{"formula": "Rh3Ti5", "sg": "P4/mmm", "xc": "GGA-PBEsol", "formation energy [eV per atom]": -0.65}
{"formula": "Zr2HfS2Te4", "sg": "Cm", "case": "+1.2% (001) biaxial strain", "xc": "HSE06+D3(BJ)", "theoretical smallest direct gap [eV]": 0.579}
{"formula": "P4SO6", "sg": "P21/c", "case": "P = 1 GPa", "xc": "rVV10", "remark": "without LO-TO splitting", "highest zone-center phonon frequency [cm⁻¹]": 897}
{"formula": "GaKOTe", "sg": "Pmm2", "xc": "GGA-PBEsol", "density of states within about 0.2 eV of the Fermi level [states/eV per atom]": 0.187, "mean Fermi velocity [10⁵ m/s]": 9.597}
{"formula": "Co5RuMoW", "sg": "C2", "xc": "r2SCAN meta-GGA", "volume [Å³ per atom]": 11.7}
{"formula": "Fe2NpSi2", "sg": "I4/mmm", "xc": "r2SCAN meta-GGA", "remark": "doubtful: it relaxed to a cell whose proportions differ from the given one's by over 8%", "net magnetic moment [μB per atom]": 1.78}
{"formula": "Ta2SrBa3O9", "sg": "P63/m", "case": "+2.4% (0001) biaxial strain", "xc": "r2SCAN meta-GGA", "mean electron effective mass [electron masses]": 1.10}
{"formula": "PtMn2Sc3Ge3", "sg": "Amm2", "case": "alternating spin-up and spin-down (010) planes", "xc": "vdW-DF2", "volume [Å³ per atom]": 18.0}
{"formula": "Y6NiGe2", "sg": "P-62m", "xc": "PBEsol+DMFT", "largest lasting moment of a d shell in the paramagnet [μB]": 0.071, "largest instantaneous moment of a d shell [μB]": 1.047, "mass enhancement of the quasiparticles": 1.030}
{"formula": "TaLaBa2O6", "sg": "P21/c", "xc": "HSE06 hybrid DFT", "lattice constant a [Å]": 6.135, "lattice constant b [Å]": 6.092, "lattice constant c [Å]": 10.52, "density [g/cm³]": 7.131, "mean distance to the nearest neighbour [Å]": 2.177, "β of the conventional cell [°]": 125.1}
{"formula": "MnLi2Cl4", "sg": "I-42m", "case": "↑↑ spin arrangement", "xc": "MS0", "largest spin moment on one atom [μB]": 4.504}
{"formula": "cubic double perovskite strontium aluminum tantalate", "case": "ε_[110] = -1%, uniaxial", "xc": "SevenNet-l3i5 (machine-learned potential)", "volume [Å³ per atom]": 12.1}
{"formula": "Cu2Ru3Ba", "sg": "P6/mmm", "xc": "HSEsol", "elastic constant C33 [GPa]": 247.9, "elastic constant C44 [GPa]": 59.85, "Poisson's ratio (Hill average)": 0.389, "longitudinal speed of sound in a polycrystal [km/s]": 4.633, "transverse speed of sound in a polycrystal [km/s]": 1.972, "elastic Debye temperature [K]": 259.9}
{"formula": "WSSe", "sg": "P3m1", "case": "P3m1 configuration, 33% heteroatomic pairs", "xc": "rev-vdW-DF2", "volume [Å³ per atom]": 19.3}
{"formula": "In4Cu3", "sg": "C2/m", "xc": "SevenNet-0 (machine-learned potential)", "shear modulus (Hill average) [GPa]": 16.18, "Young's modulus (Hill average) [GPa]": 44.98, "Poisson's ratio (Hill average)": 0.390, "longitudinal speed of sound in a polycrystal [km/s]": 3.445, "transverse speed of sound in a polycrystal [km/s]": 1.462, "elastic Debye temperature [K]": 180.2}
{"formula": "SnPb2MgTe3S", "sg": "Pm", "xc": "HSE06 hybrid DFT", "theoretical band gap [eV]": 0.88}
{"formula": "NiCo4Pd", "sg": "P3m1", "xc": "GGA-PBEsol", "volume [Å³ per atom]": 11.2}
{"formula": "C10H4Br2N4S4", "sg": "P21/c", "case": "at 4 GPa", "xc": "r2SCAN+D3(BJ)", "remark": "without LO-TO splitting", "highest zone-center phonon frequency [cm⁻¹]": 3277}
{"formula": "Co2N", "sg": "Pbcn", "xc": "AM05", "remark": "doubtful: it includes the strain energy of another functional's geometry", "energy relative to the Pnnm structure [meV/atom]": 6.38}
{"formula": "Ta2Se", "sg": "C2/m", "xc": "GGA-PBEsol", "density of states within about 0.4 eV of the Fermi level [states/eV per atom]": 0.515}
{"formula": "CaSrBa2Li4P4", "sg": "C2/m", "case": "ε_[100] = +0.75%, uniaxial", "xc": "GGA-PBEsol", "volume [Å³ per atom]": 22.5}
{"formula": "SiGe", "sg": "P63mc", "xc": "GGA-PBEsol", "elastic Debye temperature [K]": 453.2}
{"formula": "C24H18NPS", "sg": "P-1", "case": "P = 2 GPa", "xc": "HSE06+D3(BJ)", "theoretical band gap [eV]": 3.53}
{"formula": "titanium monocarbide (TiC)", "sg": "P63/mmc", "case": "P = 8 GPa", "xc": "HSE06 hybrid DFT", "theoretical band gap [eV]": 0.00}